First-principles data

Task: estimate the HSE06 result for ordered GeSe0.5Te0.5 [Cm].
Answer: shortest distance from Se to its first shell of neighbours 2.613 Å and longest distance from Se to its first shell of neighbours 3.192 Å

Task: estimate the evGW@r2SCAN result for Zr4Pt4SnGeSi2 [Pm] (uniaxially strained by -1.2% along [001]).
Answer: calculated band gap 1.5 eV

Q: What does r2SCAN+D3(BJ) give for P [P2/m]?
A: The bulk modulus is 34 GPa.
In the lab, P (black, Cmce) shows a bulk modulus of 30.4 GPa (298 K, isothermal).

Q: What does SCAN give for yttrium germanide (YGe2) [Cmcm] (remark: doubtful: it includes the strain energy of another functional's geometry)?
A: The energy of formation is -0.7 eV per atom.

Task: estimate the MS-B86bl result for strontium gallium silicide (Sr4GaSi3) [Pmm2] (uniaxially strained by +1% along [001]).
Answer: density of states within about 0.2 eV of the Fermi level 0.290 states/eV per atom

Q: What does r²SCAN give for PbMg4S3Se2 [I4mm]?
A: The hole mass (harmonic mean over directions) is 0.984 m_e.

Q: What does HSE06 give for Cd2SnSe3S [Cm] (uniaxially strained by +2.4% along [001])?
A: The calculated band gap is 2.2 eV.

Task: estimate the TM result for strontium copper bismuth fluoride (SrCu2BiF8) [P-1].
Answer: largest spin moment on one atom 0.425 μB